Compound  Symmetry  Case  Method  Atomic volume [A^3/atom]
PdAgO2  Pmna  -  r2SCAN  13.5
Na2TlNbO4  I-42m  (001) biaxial strain, ε = -2%  PBEsol  16.4